First-principles data

r2SCAN+rVV10 gives chalcopyrite LiGaTe2 (I-42d) a ρ$_{calc}$ of 4.67 g/cc, an E$_{hull}$ (compound itself excluded from the hull) of -20 meV/atom and a cohesion energy of 3.13 eV atom⁻¹.
Experiment gives Fe3Al (Fm-3m) a density of 6.72 g/cm³. DFT (r2SCAN) predicts that L12 Fe3Al (Pm-3m) has a ρ$_{calc}$ of 6.68 g/cc, an E$_{hull}$ (compound itself excluded from the hull) of 12 meV/atom, a cohesion energy of 4.57 eV atom⁻¹ and a DOS at E$_F$ of 0.38 per eV per atom.
DFT (r2SCAN) gives tetragonal Ca$_4$DyO$_5$ (I4/m) a ρ$_{calc}$ of 4.89 g/cc and a DOS at E$_F$ of 0.181 per eV per atom.
DFT (LDA) predicts that LiCaZn12 (Fm-3c) has a ρ$_{calc}$ of 6.86 g/cc, an E$_{hull}$ (compound itself excluded from the hull) of -8 meV/atom and a DOS at E$_F$ of 0.18 per eV per atom.
DFT-PBEsol predicts that W3O6(P2O7) (P-62m) has a ρ$_{calc}$ of 5.35 g/cc and a DOS at E$_F$ of 0.18 per eV per atom.
Experimentally, LaBO3 (P21/m) has a density of 5.12 g/cm³ (high-temperature monoclinic, X-ray density). DFT (r2SCAN) gives H-LaBO$_3$ a ρ$_{calc}$ of 5.11 g/cc, an E$_{hull}$ (compound itself excluded from the hull) of 16 meV/atom and a cohesion energy of 7.06 eV atom⁻¹.
r2SCAN+U gives monoclinic CoCr(BO$_3$)$_2$ (P2/c) a ρ$_{calc}$ of 4.56 g/cc and an E$_{hull}$ (compound itself excluded from the hull) of 35 meV/atom.
r2SCAN+rVV10 predicts that triclinic ordered K$_{0.5}$Na$_{0.5}$SbSeS (P1) has a ρ$_{calc}$ of 3.82 g/cc, an E$_{hull}$ (compound itself excluded from the hull) of 29 meV/atom and a cohesion energy of 3.18 eV atom⁻¹.